Simulation summary

Within r2SCAN with HSE06 band edges, Ru on Y's site in YAG (Y3Al5O12) in Ia-3d is found to have a zero phonon line (electron capture at charge +1) of 3.72 eV, a relaxation energy (electron capture at charge +1) of 1.24 eV, a mean phonon energy (electron capture at charge +1) of 63 meV, a lower bound on the Huang Rhys factor (electron capture at charge +1) of 19.7, a classical barrier to nonradiative capture (electron capture at charge +1) of 1.24 eV and an emission width at 300 K (electron capture at charge +1) of 0.72 eV.
Within r2SCAN with HSE06 band edges, Ge on Be's site in wurtzite BeO in P63mc (remark: an unsure finite-size correction; a charge may not be stable) is found to have a zero phonon line (hole capture at charge +1) of 5.01 eV, a relaxation energy (hole capture at charge +1) of 1.83 eV, a mean phonon energy (hole capture at charge +1) of 91 meV, a lower bound on the Huang Rhys factor (hole capture at charge +1) of 20.1, a classical barrier to nonradiative capture (hole capture at charge +1) of 1.38 eV and an emission width at 300 K (hole capture at charge +1) of 0.99 eV.
N-site Si (SiN) in c-BN was studied in DD-RSH-CAM (remark: this method missed its lab check on levels), where its zero phonon line (electron capture at charge 0) equals 3.28 eV, its relaxation energy (electron capture at charge 0) equals 0.71 eV, its mean phonon energy (electron capture at charge 0) equals 137 meV, its lower bound on the Huang Rhys factor (electron capture at charge 0) equals 5.2, its classical barrier to nonradiative capture (electron capture at charge 0) equals 2.29 eV and its emission peak if radiative (electron capture at charge 0) equals 2.56 eV.
B on N's site in InAl7N8 in Cm (an ordered alloy, on the 2a site with 4 Al neighbours at a mean 1.94 Å) was studied in r2SCAN with HSE06 band edges, where its zero phonon line (electron capture at charge +1) equals 2.64 eV, its relaxation energy (electron capture at charge +1) equals 0.71 eV, its mean phonon energy (electron capture at charge +1) equals 63 meV, its lower bound on the Huang Rhys factor (electron capture at charge +1) equals 11.2, its classical barrier to nonradiative capture (electron capture at charge +1) equals 1.31 eV and its emission width at 300 K (electron capture at charge +1) equals 0.54 eV.
Within r2SCAN with HSE06 band edges, Co on Si's site in 3C-SiC in F-43m (remark: this method missed its lab check on levels) is found to have a zero phonon line (hole capture at charge 0) of 1.41 eV, a relaxation energy (hole capture at charge 0) of 0.29 eV, a mean phonon energy (hole capture at charge 0) of 79 meV, a lower bound on the Huang Rhys factor (hole capture at charge 0) of 3.6, a classical barrier to nonradiative capture (hole capture at charge 0) of 1.11 eV and an emission width at 300 K (hole capture at charge 0) of 0.37 eV.
N in an interstitial position (N_i) in 2H-S2W in P6_3/mmc was studied in DD-RSH-CAM (remark: a lower state may be missing; this method missed its lab check on levels), where its zero phonon line (electron capture at charge 0) equals 0.93 eV, its relaxation energy (electron capture at charge 0) equals 0.14 eV, its mean phonon energy (electron capture at charge 0) equals 43 meV, its lower bound on the Huang Rhys factor (electron capture at charge 0) equals 3.2, its classical barrier to nonradiative capture (electron capture at charge 0) equals 1.14 eV and its emission peak if radiative (electron capture at charge 0) equals 0.79 eV.
Within r2SCAN with HSE06 band edges, interstitial Cr in wurtzite AlN in P63mc (remark: a lower state may be missing; an unsure finite-size correction) is found to have a zero phonon line (hole capture at charge +1) of 2.89 eV, a relaxation energy (hole capture at charge +1) of 0.74 eV, a mean phonon energy (hole capture at charge +1) of 88 meV, a lower bound on the Huang Rhys factor (hole capture at charge +1) of 8.4, a classical barrier to nonradiative capture (hole capture at charge +1) of 1.56 eV and an emission width at 300 K (hole capture at charge +1) of 0.62 eV.
Zr-site Ti (TiZr) in HfO4Zr in P-1 (chemically ordered alloy) was studied in HSE06 (remark: this method missed its lab check on levels), where its zero phonon line (hole capture at charge -1) equals 3.75 eV, its relaxation energy (hole capture at charge -1) equals 1.00 eV, its mean phonon energy (hole capture at charge -1) equals 73 meV, its lower bound on the Huang Rhys factor (hole capture at charge -1) equals 13.7, its classical barrier to nonradiative capture (hole capture at charge -1) equals 1.90 eV and its emission peak if radiative (hole capture at charge -1) equals 2.76 eV.
Within HSE06, W on Ba's site in tetragonal BaTiO3 in P4mm (remark: the perfect host is probably unstable at 0 K; a charge may not be stable) is found to have a zero phonon line (hole capture at charge +3) of 2.34 eV, a relaxation energy (hole capture at charge +3) of 0.84 eV, a mean phonon energy (hole capture at charge +3) of 77 meV, a classical barrier to nonradiative capture (hole capture at charge +3) of 0.66 eV, an emission peak if radiative (hole capture at charge +3) of 1.50 eV and an emission width at 300 K (hole capture at charge +3) of 0.63 eV.
Within r2SCAN with HSE06 band edges, Si-site F (FSi) in FeSi-type RuSi in P2_13 (remark: an unsure finite-size correction; a charge may not be stable; this method missed its lab check on levels) is found to have a zero phonon line (hole capture at charge 0) of 0.45 eV, a relaxation energy (hole capture at charge 0) of 0.08 eV and an emission width at 300 K (hole capture at charge 0) of 0.15 eV.
Within r2SCAN+rVV10 with HSE06 band edges, Cd-site Sb (SbCd) in wurtzite CdSe in P6_3mc (remark: a charge may not be stable) is found to have a zero phonon line (electron capture at charge +2) of 1.41 eV, a relaxation energy (electron capture at charge +2) of 0.29 eV, a mean phonon energy (electron capture at charge +2) of 22 meV, a lower bound on the Huang Rhys factor (electron capture at charge +2) of 13.2, a classical barrier to nonradiative capture (electron capture at charge +2) of 1.10 eV and an emission width at 300 K (electron capture at charge +2) of 0.29 eV.
Al-site Mo (MoAl) in Al7BN8 in Cm (ordered-alloy cell, site 4b, N coordination number 4, mean interatomic distance to these N atoms 1.90 Å) was studied in HSE06, where its zero phonon line (electron capture at charge +2) equals 2.93 eV, its relaxation energy (electron capture at charge +2) equals 0.79 eV, its mean phonon energy (electron capture at charge +2) equals 93 meV, its classical barrier to nonradiative capture (electron capture at charge +2) equals 1.44 eV, its emission peak if radiative (electron capture at charge +2) equals 2.13 eV and its emission width at 300 K (electron capture at charge +2) equals 0.66 eV.
Substitutional Cu (CuC) in cubic diamond (C) was studied in DD-RSH-CAM (remark: this method missed its lab check on levels), where its zero phonon line (hole capture at charge -1) equals 2.91 eV, its relaxation energy (hole capture at charge -1) equals 0.19 eV, its mean phonon energy (hole capture at charge -1) equals 102 meV, its lower bound on the Huang Rhys factor (hole capture at charge -1) equals 1.9, its classical barrier to nonradiative capture (hole capture at charge -1) equals 9.53 eV and its emission peak if radiative (hole capture at charge -1) equals 2.72 eV.
Al-site Co (CoAl) in Al7GaN8 in Cm (ordered alloy, Wyckoff position 2a, coordinated by 4 N at an average distance of 1.90 Å) was studied in r2SCAN with HSE06 band edges (remark: this method missed its lab check on levels), where its zero phonon line (electron capture at charge 0) equals 2.84 eV, its relaxation energy (electron capture at charge 0) equals 0.57 eV, its mean phonon energy (electron capture at charge 0) equals 87 meV, its lower bound on the Huang Rhys factor (electron capture at charge 0) equals 6.5, its classical barrier to nonradiative capture (electron capture at charge 0) equals 2.28 eV and its emission width at 300 K (electron capture at charge 0) equals 0.54 eV.
Cr in an interstitial position (Cr_i) in alpha-Ga2O3 was studied in DD-RSH-CAM (remark: a lower state may be missing; this method missed its lab check on levels), where its zero phonon line (hole capture at charge +2) equals 5.02 eV, its relaxation energy (hole capture at charge +2) equals 1.42 eV, its mean phonon energy (hole capture at charge +2) equals 67 meV, its lower bound on the Huang Rhys factor (hole capture at charge +2) equals 21.1, its classical barrier to nonradiative capture (hole capture at charge +2) equals 2.29 eV and its emission peak if radiative (hole capture at charge +2) equals 3.60 eV.
Within r2SCAN with HSE06 band edges, Zr-site Sb (SbZr) in monoclinic O2Zr (remark: this method missed its lab check on levels) is found to have a zero phonon line (hole capture at charge -1) of 2.92 eV, a relaxation energy (hole capture at charge -1) of 0.94 eV, a mean phonon energy (hole capture at charge -1) of 65 meV, a lower bound on the Huang Rhys factor (hole capture at charge -1) of 14.5, a classical barrier to nonradiative capture (hole capture at charge -1) of 1.06 eV and an emission width at 300 K (hole capture at charge -1) of 0.63 eV.
Within DD-RSH-CAM, Ti on Cd's site in zinc-blende CdS in F-43m (remark: this method missed its lab check on levels) is found to have a zero phonon line (electron capture at charge +2) of 1.83 eV, a relaxation energy (electron capture at charge +2) of 0.60 eV, a mean phonon energy (electron capture at charge +2) of 40 meV, a lower bound on the Huang Rhys factor (electron capture at charge +2) of 15.0, a classical barrier to nonradiative capture (electron capture at charge +2) of 0.62 eV and an emission peak if radiative (electron capture at charge +2) of 1.22 eV.
Ga-site Sr (SrGa) in cubic AsGa was studied in HSE06 (remark: not checked against measurements), where its zero phonon line (electron capture at charge 0) equals 0.84 eV, its relaxation energy (electron capture at charge 0) equals 0.43 eV, its mean phonon energy (electron capture at charge 0) equals 17 meV, its lower bound on the Huang Rhys factor (electron capture at charge 0) equals 25.3, its classical barrier to nonradiative capture (electron capture at charge 0) equals 0.10 eV and its emission peak if radiative (electron capture at charge 0) equals 0.42 eV.
Al-site Hf (HfAl) in CuAu-ordered AlAs2Ga in P-4m2 (chemically ordered alloy) was studied in DD-RSH-CAM (remark: this method missed its lab check on levels), where its zero phonon line (hole capture at charge 0) equals 1.50 eV, its relaxation energy (hole capture at charge 0) equals 0.09 eV, its emission peak if radiative (hole capture at charge 0) equals 1.41 eV and its emission width at 300 K (hole capture at charge 0) equals 0.16 eV.
Ru in an interstitial position (Ru_i) in rutile O2Ti was studied in r2SCAN with HSE06 band edges (remark: a lower state may be missing; a charge may not be stable), where its zero phonon line (electron capture at charge +4) equals 1.73 eV, its relaxation energy (electron capture at charge +4) equals 0.62 eV, its mean phonon energy (electron capture at charge +4) equals 70 meV, its lower bound on the Huang Rhys factor (electron capture at charge +4) equals 8.9, its classical barrier to nonradiative capture (electron capture at charge +4) equals 0.50 eV and its emission width at 300 K (electron capture at charge +4) equals 0.52 eV.
Within HSE06, W in an interstitial position (W_i) in α-Al2O3 in R-3c (remark: a lower state may be missing; the guest may have taken a host atom's site; this method missed its lab check on levels) is found to have a zero phonon line (hole capture at charge +2) of 4.62 eV, a relaxation energy (hole capture at charge +2) of 2.86 eV, an emission peak if radiative (hole capture at charge +2) of 1.76 eV and an emission width at 300 K (hole capture at charge +2) of 1.04 eV.
Sc-site Ru (RuSc) in Al7N8Sc in Cm (chemically ordered alloy) was studied in HSE06, where its zero phonon line (hole capture at charge 0) equals 3.09 eV, its relaxation energy (hole capture at charge 0) equals 0.74 eV, its mean phonon energy (hole capture at charge 0) equals 83 meV, its lower bound on the Huang Rhys factor (hole capture at charge 0) equals 8.9, its classical barrier to nonradiative capture (hole capture at charge 0) equals 1.88 eV and its emission peak if radiative (hole capture at charge 0) equals 2.35 eV.
Co on W's site in 2H-WSe2 in P63/mmc was studied in DD-RSH-CAM (remark: this method missed its lab check on levels), where its zero phonon line (electron capture at charge 0) equals 0.97 eV, its relaxation energy (electron capture at charge 0) equals 0.08 eV, its emission peak if radiative (electron capture at charge 0) equals 0.89 eV and its emission width at 300 K (electron capture at charge 0) equals 0.15 eV.
N-site S (SN) in beta-N4Si3 (Wyckoff 2c, CN = 3 (Si), d_avg = 1.73 Å) was studied in r2SCAN with HSE06 band edges (remark: this method missed its lab check on levels), where its zero phonon line (hole capture at charge -1) equals 3.77 eV, its relaxation energy (hole capture at charge -1) equals 1.10 eV, its mean phonon energy (hole capture at charge -1) equals 73 meV, its lower bound on the Huang Rhys factor (hole capture at charge -1) equals 15.1, its classical barrier to nonradiative capture (hole capture at charge -1) equals 1.62 eV and its emission width at 300 K (hole capture at charge -1) equals 0.71 eV.
Ru in an interstitial position (Ru_i) in tetragonal O3PbTi in P4mm was studied in DD-RSH-CAM (remark: a lower state may be missing; this method missed its lab check on levels), where its zero phonon line (electron capture at charge +2) equals 2.13 eV, its relaxation energy (electron capture at charge +2) equals 0.58 eV, its mean phonon energy (electron capture at charge +2) equals 47 meV, its lower bound on the Huang Rhys factor (electron capture at charge +2) equals 12.4, its classical barrier to nonradiative capture (electron capture at charge +2) equals 1.04 eV and its emission peak if radiative (electron capture at charge +2) equals 1.55 eV.
Within r2SCAN with HSE06 band edges, Mg in an interstitial position (Mg_i) in zinc-blende GaP (remark: a lower state may be missing) is found to have a zero phonon line (hole capture at charge 0) of 1.37 eV, a relaxation energy (hole capture at charge 0) of 0.65 eV, a mean phonon energy (hole capture at charge 0) of 17 meV, a classical barrier to nonradiative capture (hole capture at charge 0) of 0.20 eV and an emission width at 300 K (hole capture at charge 0) of 0.44 eV.
C-site S (SC) in B4C in Cm (2a site, CN = 6 (B), d_avg = 1.74 Å) was studied in r2SCAN with HSE06 band edges, where its zero phonon line (hole capture at charge +1) equals 2.16 eV, its relaxation energy (hole capture at charge +1) equals 0.37 eV, its mean phonon energy (hole capture at charge +1) equals 75 meV, its lower bound on the Huang Rhys factor (hole capture at charge +1) equals 5.0, its classical barrier to nonradiative capture (hole capture at charge +1) equals 2.14 eV and its emission width at 300 K (hole capture at charge +1) equals 0.42 eV.
Within r2SCAN+rVV10 with HSE06 band edges, Ta in an interstitial position (Ta_i) in monoclinic As2Se3 in P2_1/c (remark: a lower state may be missing) is found to have a zero phonon line (hole capture at charge -1) of 1.08 eV, a relaxation energy (hole capture at charge -1) of 0.27 eV and an emission width at 300 K (hole capture at charge -1) of 0.28 eV.
C in an interstitial position (C_i) in hexagonal MoTe2 was studied in HSE06 (remark: a lower state may be missing; a charge may not be stable; this method missed its lab check on levels), where its zero phonon line (electron capture at charge +1) equals 0.99 eV, its relaxation energy (electron capture at charge +1) equals 0.33 eV, its mean phonon energy (electron capture at charge +1) equals 35 meV, its lower bound on the Huang Rhys factor (electron capture at charge +1) equals 9.3, its classical barrier to nonradiative capture (electron capture at charge +1) equals 0.33 eV and its emission peak if radiative (electron capture at charge +1) equals 0.66 eV.
Within HSE06, Sb on Se's site in Zn4SeS3 in P-43m (an ordered alloy) (remark: not checked against measurements) is found to have a zero phonon line (electron capture at charge 0) of 1.70 eV, a relaxation energy (electron capture at charge 0) of 0.47 eV, a mean phonon energy (electron capture at charge 0) of 28 meV, a lower bound on the Huang Rhys factor (electron capture at charge 0) of 17.0, a classical barrier to nonradiative capture (electron capture at charge 0) of 0.80 eV and an emission peak if radiative (electron capture at charge 0) of 1.23 eV.
Interstitial W in ceria (CeO2) in Fm-3m was studied in DD-RSH-CAM (remark: a lower state may be missing; a charge may not be stable; this method missed its lab check on levels), where its zero phonon line (hole capture at charge +3) equals 2.64 eV, its relaxation energy (hole capture at charge +3) equals 0.70 eV, its mean phonon energy (hole capture at charge +3) equals 58 meV, its lower bound on the Huang Rhys factor (hole capture at charge +3) equals 12.1, its classical barrier to nonradiative capture (hole capture at charge +3) equals 1.36 eV and its emission peak if radiative (hole capture at charge +3) equals 1.95 eV.
Si-site Al (AlSi) in O4SiZr in I4_1/amd was studied in DD-RSH-CAM (remark: a lower state may be missing; this method missed its lab check on levels), where its zero phonon line (electron capture at charge 0) equals 6.13 eV, its relaxation energy (electron capture at charge 0) equals 1.56 eV, its mean phonon energy (electron capture at charge 0) equals 62 meV, its lower bound on the Huang Rhys factor (electron capture at charge 0) equals 25.2, its classical barrier to nonradiative capture (electron capture at charge 0) equals 3.34 eV and its emission peak if radiative (electron capture at charge 0) equals 4.57 eV.